Calculated properties

Crystal & System & Method & Remark & O 1s core-level binding energy shift relative to the O average in the defect-free film [eV] \\
\hline
a-InGaZnO4 cooled at a rate of 270 × 10¹² K/s & O atom (neighbours Ga at 1.85 Å (which has 4 O), In at 2.11 Å (5 O), In at 2.13 Å (5 O); 2.42 Å from the defect) at an O vacancy (charge +2; the missing O was bonded to 1 In, 1 Ga and 2 Zn; nearest metals Ga at 2.2 Å, In at 2.4 Å, Zn at 2.7 Å, Zn at 2.9 Å and Ga at 3.3 Å) & LAK ΔSCF on r²SCAN geometries & not checked against measurements; a learned potential made the glass; without the cell's charged background, about 0.2 eV higher per unit of positive charge & 0.73 \\